DFT results

monoclinic Pt-Pd compound Pt3Pd2 (C2/m, No. 12) by LAK (remark: doubtful) → DOS within ~0.4 eV of EF 1.434 states/eV per atom